DFT results

According to r2SCAN, orthorhombic Ba1 In2 O4 (Pnma) (at 300 K) has a median speed (heat carriers along the best direction) of 2.0 km/s and a median lifetime (heat carriers along the best direction) of 6.9 ps.
According to r2SCAN, BaVO2(AsO4) (P21/c) (at 300 K) has a frequency below which heat is carried in 100 nm grains (50%) of 47 cm-1 and a frequency below which heat is carried in 100 nm grains (90%) of 210 cm-1.
At the r2SCAN level, rhombohedral Cd1 Cs2 O6 Se2 (R-3m) shows an electronic permittivity of 3.15, an ionic permittivity of 4.57, a refractive index of 1.77, a birefringence of 0.138, a reflectance below the gap of 0.078 and an electronic polarisability of 20.6 Å³ per formula unit.
At the r²SCAN+SOC level, p-type transport in sanbornite (BaSi2O5) shows a Seebeck coefficient at 300 K (doping 1e+18 per cm³) of 759 μV/K, a Seebeck coefficient at 300 K (doping 1e+19 per cm³) of 561 μV/K, a Seebeck coefficient at 300 K (doping 1e+20 per cm³) of 364 μV/K and a Seebeck coefficient at 300 K (doping 1e+21 per cm³) of 180 μV/K.